Simulation summary

r2SCAN+rVV10 predicts that Cs2KCd2Cl7 (I4/mmm) has a Cl 3p PDOS per atom integrated over occupied states of 5.7 and a centroid of the occupied Cl 3p PDOS (E_VBM = 0) of -1.23 eV.

r2SCAN gives CrMn2Co (Fm-3m) a Cr 3d PDOS per atom integrated over occupied states of 5.0, a DOS-weighted average of E − E_F over occupied Cr 3d states of -2.93 eV, a Mn 3d PDOS per atom integrated over occupied states of 5.7, a DOS-weighted average of E − E_F over occupied Mn 3d states of -2.84 eV, a Co 3d PDOS per atom integrated over occupied states of 7.9 and a DOS-weighted average of E − E_F over occupied Co 3d states of -2.16 eV.

r2SCAN gives HfFeP (Pnma) a Hf 5d PDOS per atom integrated over occupied states of 3.4, a DOS-weighted average of E − E_F over occupied Hf 5d states of -3.36 eV, a Fe 3d PDOS per atom integrated over occupied states of 6.8, a DOS-weighted average of E − E_F over occupied Fe 3d states of -2.72 eV, a P 3p PDOS per atom integrated over occupied states of 3.8 and a DOS-weighted average of E − E_F over occupied P 3p states of -5.33 eV.

r2SCAN+rVV10 gives Tl3PmDy2S6 (C2/m) a Tl 6s PDOS per atom integrated over occupied states of 1.9, a centroid of the occupied Tl 6s PDOS (E_VBM = 0) of -4.58 eV, a Tl 6p PDOS per atom integrated over occupied states of 0.9, a Pm 5d PDOS per atom integrated over occupied states of 1.8, a Dy 5d PDOS per atom integrated over occupied states of 1.8 and a S 3p PDOS per atom integrated over occupied states of 4.7.

r2SCAN predicts that CuAu3Ga (P-1) has a Cu 3d PDOS per atom integrated over occupied states of 9.8, a DOS-weighted average of E − E_F over occupied Cu 3d states of -2.72 eV, an Au 5d PDOS per atom integrated over occupied states of 9.7, a DOS-weighted average of E − E_F over occupied Au 5d states of -4.93 eV, a Ga 4s PDOS per atom integrated over occupied states of 1.4 and a DOS-weighted average of E − E_F over occupied Ga 4s states of -7.18 eV.

r2SCAN gives Sn3B4O9 (P2_1/c) a Sn 5s PDOS per atom integrated over occupied states of 1.6, a centroid of the occupied Sn 5s PDOS (E_VBM = 0) of -4.04 eV, a Sn 5p PDOS per atom integrated over occupied states of 1.1, a centroid of the occupied Sn 5p PDOS (E_VBM = 0) of -3.06 eV, a B 2p PDOS per atom integrated over occupied states of 1.1 and a centroid of the occupied B 2p PDOS (E_VBM = 0) of -6.71 eV.

r2SCAN+rVV10 gives C18H14BrN3O2S (P-1) a N 2p PDOS per atom integrated over occupied states of 3.5, a centroid of the occupied N 2p PDOS (E_VBM = 0) of -5.13 eV, a S 3p PDOS per atom integrated over occupied states of 3.8, a centroid of the occupied S 3p PDOS (E_VBM = 0) of -3.98 eV, a Br 4p PDOS per atom integrated over occupied states of 5.1 and a centroid of the occupied Br 4p PDOS (E_VBM = 0) of -2.54 eV.

r2SCAN predicts that Rb2HAsO4·6H2O (Cc) has a Rb 4p PDOS per atom integrated over occupied states of 6.0, a centroid of the occupied Rb 4p PDOS (E_VBM = 0) of -8.00 eV, a H 1s PDOS per atom integrated over occupied states of 0.4, a centroid of the occupied H 1s PDOS (E_VBM = 0) of -6.17 eV, an As 4s PDOS per atom integrated over occupied states of 0.5 and a centroid of the occupied As 4s PDOS (E_VBM = 0) of -7.93 eV.

r2SCAN gives Cd(HF)(AsF6)2 (P2_1/c) a Cd 4d PDOS per atom integrated over occupied states of 10, a centroid of the occupied Cd 4d PDOS (E_VBM = 0) of -4.58 eV, an As 4s PDOS per atom integrated over occupied states of 0.6, a centroid of the occupied As 4s PDOS (E_VBM = 0) of -8.54 eV, an As 4p PDOS per atom integrated over occupied states of 0.9 and a centroid of the occupied As 4p PDOS (E_VBM = 0) of -4.62 eV.

r2SCAN+rVV10 gives C8H16N2O8S2 (P-1) a N 2p PDOS per atom integrated over occupied states of 3.9, a centroid of the occupied N 2p PDOS (E_VBM = 0) of -7.74 eV, a S 3p PDOS per atom integrated over occupied states of 4.3 and a centroid of the occupied S 3p PDOS (E_VBM = 0) of -2.12 eV.

r2SCAN gives YNiIn5 (P4/mmm) an Y 4d PDOS per atom integrated over occupied states of 2.4, a DOS-weighted average of E − E_F over occupied Y 4d states of -2.52 eV, a Ni 3d PDOS per atom integrated over occupied states of 8.9, a DOS-weighted average of E − E_F over occupied Ni 3d states of -2.07 eV, an In 5s PDOS per atom integrated over occupied states of 1.1 and a DOS-weighted average of E − E_F over occupied In 5s states of -5.93 eV.

r2SCAN gives Ca11GaP9 (Iba2) a Ga 4s PDOS per atom integrated over occupied states of 1.1, a centroid of the occupied Ga 4s PDOS (E_VBM = 0) of -7.27 eV, a Ga 4p PDOS per atom integrated over occupied states of 2.1, a P 3p PDOS per atom integrated over occupied states of 4.7 and a centroid of the occupied P 3p PDOS (E_VBM = 0) of -1.70 eV.

r2SCAN gives Mg2PdIn (P63/mmc) a Pd 4d PDOS per atom integrated over occupied states of 9.5, a DOS-weighted average of E − E_F over occupied Pd 4d states of -3.35 eV, an In 5s PDOS per atom integrated over occupied states of 1.5, a DOS-weighted average of E − E_F over occupied In 5s states of -5.72 eV, an In 5p PDOS per atom integrated over occupied states of 3.0 and a DOS-weighted average of E − E_F over occupied In 5p states of -2.56 eV.

r2SCAN gives VPd12Al3 (P4/mmm) a V 3d PDOS per atom integrated over occupied states of 3.6, a DOS-weighted average of E − E_F over occupied V 3d states of -2.10 eV, a Pd 4d PDOS per atom integrated over occupied states of 9.3, a DOS-weighted average of E − E_F over occupied Pd 4d states of -2.94 eV, an Al 3p PDOS per atom integrated over occupied states of 1.9 and a DOS-weighted average of E − E_F over occupied Al 3p states of -3.93 eV.

r2SCAN predicts that Sc4RuIn (C2/c) has a Sc 3d PDOS per atom integrated over occupied states of 1.7, a DOS-weighted average of E − E_F over occupied Sc 3d states of -1.54 eV, a Ru 4d PDOS per atom integrated over occupied states of 7.5, a DOS-weighted average of E − E_F over occupied Ru 4d states of -2.54 eV, an In 5s PDOS per atom integrated over occupied states of 1.3 and a DOS-weighted average of E − E_F over occupied In 5s states of -5.78 eV.

r2SCAN gives Sr2CaRhO6 (Fm-3m) a Rh 4d PDOS per atom integrated over occupied states of 6.3, a centroid of the occupied Rh 4d PDOS (E_VBM = 0) of -5.12 eV, an O 2p PDOS per atom integrated over occupied states of 5.1 and a centroid of the occupied O 2p PDOS (E_VBM = 0) of -2.08 eV.

r2SCAN predicts that Fe2MnSn (I4mm) has a Fe 3d PDOS per atom integrated over occupied states of 6.8, a DOS-weighted average of E − E_F over occupied Fe 3d states of -2.78 eV, a Mn 3d PDOS per atom integrated over occupied states of 5.7, a DOS-weighted average of E − E_F over occupied Mn 3d states of -3.02 eV, a Sn 5s PDOS per atom integrated over occupied states of 1.4 and a DOS-weighted average of E − E_F over occupied Sn 5s states of -8.78 eV.

r2SCAN predicts that Zr5Ga2Se2 (Cmce) has a Zr 4d PDOS per atom integrated over occupied states of 3.2, a DOS-weighted average of E − E_F over occupied Zr 4d states of -2.15 eV, a Ga 4s PDOS per atom integrated over occupied states of 1.1, a DOS-weighted average of E − E_F over occupied Ga 4s states of -6.93 eV, a Ga 4p PDOS per atom integrated over occupied states of 2.4 and a DOS-weighted average of E − E_F over occupied Ga 4p states of -2.48 eV.

r2SCAN gives La2RhPt3Zn4 (P-4m2) a La 5d PDOS per atom integrated over occupied states of 2.2, a DOS-weighted average of E − E_F over occupied La 5d states of -2.93 eV, a La 4f PDOS per atom integrated over occupied states of 0.2, a DOS-weighted average of E − E_F over occupied La 4f states of -2.17 eV, a Rh 4d PDOS per atom integrated over occupied states of 8.6 and a DOS-weighted average of E − E_F over occupied Rh 4d states of -2.12 eV.

r2SCAN+rVV10 gives Sc5Sb4Te (I4/m) a Te 5s PDOS per atom integrated over occupied states of 1.7, a DOS-weighted average of E − E_F over occupied Te 5s states of -12.60 eV, a Te 5p PDOS per atom integrated over occupied states of 4.6 and a DOS-weighted average of E − E_F over occupied Te 5p states of -4.20 eV.

r2SCAN predicts that Sr2InSn (P4/mmm) has a Sn 5p PDOS per atom integrated over occupied states of 3.5 and a DOS-weighted average of E − E_F over occupied Sn 5p states of -1.63 eV.

r2SCAN gives LaPd2Ag (R-3m) a La 5d PDOS per atom integrated over occupied states of 1.9, a DOS-weighted average of E − E_F over occupied La 5d states of -2.51 eV, a La 4f PDOS per atom integrated over occupied states of 0.2, a DOS-weighted average of E − E_F over occupied La 4f states of -2.40 eV, a Pd 4d PDOS per atom integrated over occupied states of 9.4 and a DOS-weighted average of E − E_F over occupied Pd 4d states of -2.79 eV.

r2SCAN+U gives Bi3NiMn2O9 (C2/c) a Bi 6s PDOS per atom integrated over occupied states of 1.8, a DOS-weighted average of E − E_F over occupied Bi 6s states of -9.65 eV, a Bi 6p PDOS per atom integrated over occupied states of 1.3, a DOS-weighted average of E − E_F over occupied Bi 6p states of -4.96 eV, a Ni 3d PDOS per atom integrated over occupied states of 8.2 and a DOS-weighted average of E − E_F over occupied Ni 3d states of -3.93 eV.

r2SCAN predicts that Ga3Ge (Fm-3m) has a Ge 4p PDOS per atom integrated over occupied states of 2.3 and a DOS-weighted average of E − E_F over occupied Ge 4p states of -3.73 eV.

r2SCAN predicts that Ba2Fe2Si2C (C2/m) has a Ba 5p PDOS per atom integrated over occupied states of 6.0, a DOS-weighted average of E − E_F over occupied Ba 5p states of -13.38 eV, a Fe 3d PDOS per atom integrated over occupied states of 6.8, a DOS-weighted average of E − E_F over occupied Fe 3d states of -2.33 eV, a Si 3p PDOS per atom integrated over occupied states of 3.4 and a DOS-weighted average of E − E_F over occupied Si 3p states of -2.28 eV.

r2SCAN gives Ca2Ir4Ga3Sn (P-4m2) a Sn 5s PDOS per atom integrated over occupied states of 1.3, a DOS-weighted average of E − E_F over occupied Sn 5s states of -8.21 eV, a Sn 5p PDOS per atom integrated over occupied states of 2.6 and a DOS-weighted average of E − E_F over occupied Sn 5p states of -4.06 eV.

r2SCAN predicts that Sc3CoSn2 (Pnma) has a Sc 3d PDOS per atom integrated over occupied states of 1.9, a DOS-weighted average of E − E_F over occupied Sc 3d states of -1.70 eV, a Co 3d PDOS per atom integrated over occupied states of 7.9, a DOS-weighted average of E − E_F over occupied Co 3d states of -1.91 eV, a Sn 5s PDOS per atom integrated over occupied states of 1.4 and a DOS-weighted average of E − E_F over occupied Sn 5s states of -7.85 eV.

r2SCAN predicts that NiPd4In5 (P4/mmm) has an In 5p PDOS per atom integrated over occupied states of 2.1 and a DOS-weighted average of E − E_F over occupied In 5p states of -3.97 eV.

r2SCAN+rVV10 gives Rb2CaCd2Te4 (C2/m) a Rb 4p PDOS per atom integrated over occupied states of 6.0, a centroid of the occupied Rb 4p PDOS (E_VBM = 0) of -11.30 eV, a Cd 4d PDOS per atom integrated over occupied states of 10, a centroid of the occupied Cd 4d PDOS (E_VBM = 0) of -8.57 eV, a Te 5s PDOS per atom integrated over occupied states of 1.9 and a centroid of the occupied Te 5s PDOS (E_VBM = 0) of -10.35 eV.

r2SCAN gives KNa4CuO2S (P4/mmm) a K 3p PDOS per atom integrated over occupied states of 5.9, a centroid of the occupied K 3p PDOS (E_VBM = 0) of -13.25 eV, a Cu 3d PDOS per atom integrated over occupied states of 9.5, a centroid of the occupied Cu 3d PDOS (E_VBM = 0) of -1.42 eV, an O 2p PDOS per atom integrated over occupied states of 5.3 and a centroid of the occupied O 2p PDOS (E_VBM = 0) of -2.47 eV.

r2SCAN gives ScTi2SnC (P4/mmm) a Sn 5p PDOS per atom integrated over occupied states of 3.3, a DOS-weighted average of E − E_F over occupied Sn 5p states of -3.09 eV, a C 2p PDOS per atom integrated over occupied states of 3.5 and a DOS-weighted average of E − E_F over occupied C 2p states of -3.55 eV.

r2SCAN+rVV10 gives Rb2CuHCl6 (I4/mmm) a Cl 3p PDOS per atom integrated over occupied states of 5.5 and a centroid of the occupied Cl 3p PDOS (E_VBM = 0) of -1.56 eV.